[HSE06+D3(BJ)//r2SCAN+rVV10] 2-atom Cu cluster adsorbed on Si(111) whose top Si atoms each carry one CH3, most favorable adsorption geometry found, cluster unreacted with the surface (remark: the same calculation in r2SCAN+rVV10 missed its lab check; an atom lies within the surface; may include a change of the surface itself; includes the cost of raising sunken adatoms to the surface): binding energy per atom against isolated adatoms (positive if bound) = -0.56 eV, energy to detach one atom as an isolated adatom = -1.12 eV